According to DFT-r2SCAN, the (010) surface of Pd$_{2}$InAs (#14) has a surface energy of 0.98 J/m2.
At the DFT-r2SCAN level, the (0001) surface of Ti$_{2}$P (#189) shows a surface energy of 2.16 J/m2.
At the DFT-r2SCAN level, the (011) surface of Sr$_{2}$Au$_{5}$Zn$_{5}$ (#65) shows a surface energy of 0.89 J/m2.
According to DFT-r2SCAN, the (111) surface of Pd2Ge (I4/mmm) has a surface energy of 1.14 J/m2.
At the DFT-r2SCAN level, the (110) surface of Co$_{7}$Pt (#225) shows a surface energy of 2.39 J/m2.
According to DFT-r2SCAN, the (10$\bar{1}$0) surface of Pt$_{2}$Au (#164) has a surface energy of 1.49 J/m2.
At the DFT-r2SCAN level, the (001) surface of YPd$_{7}$As$_{2}$ (#139) shows a surface energy of 0.93 J/m2.
At the DFT-r2SCAN level, the (111) surface of CaCu$_{4}$In (#216) shows a surface energy of 1.13 J/m2.
At the r2SCAN+rVV10 level, the (11$\bar{2}$) surface of Cu$_{2}$SiSe$_{3}$ (#9) shows a surface energy of 0.57 J/m2.
According to DFT-r2SCAN, the (102) surface of BeZnSi$_{2}$P$_{4}$ (#82) has a surface energy of 1.12 J/m2.
According to DFT-r2SCAN, the (211) surface of A15 Ta$_{3}$Sn has a surface energy of 2.04 J/m2.
According to DFT-r2SCAN, the (10$\bar{1}$4) surface of ScTiNi$_{2}$Sn$_{2}$ (#160) (without spin polarization) has a surface energy of 1.63 J/m2.
At the DFT-r2SCAN level, the (211) surface of In2V2O7 (Fd-3m) (remark: perhaps lowered by a distortion) shows a surface energy of 0.80 J/m2.
According to r2SCAN+rVV10, the (101) surface of As$_{2}$Se$_{3}$ (#62) has a surface energy of 0.23 J/m2.
According to DFT-r2SCAN, the (02$\bar{2}$1) surface of Ti$_{3}$Ru$_{4}$Si (#166) has a surface energy of 3.02 J/m2.
According to DFT-r2SCAN, the (001) surface of Mn8Rh (I4/mmm) has a surface energy of 1.70 J/m2.